First-principles data

Within PBEsol, simple cubic Bi (space group Pm-3m) (remark: doubtful: it includes the strain energy of another functional's geometry) is found to have an energy relative to the C2/m structure of 13.04 meV/atom.
Within LDA, cubic cobalt monogermanide is found to have an energy relative to the C2/m structure of 10.34 meV/atom.
α-gallium(III) oxide was studied in GFN1-xTB (tight binding), where its energy relative to the C2/m structure equals 115.7 meV/atom.
Within PBE+D2, Se (space group Pm-3m) (remark: doubtful) is found to have an energy relative to the C2/m structure of 4.94 meV/atom.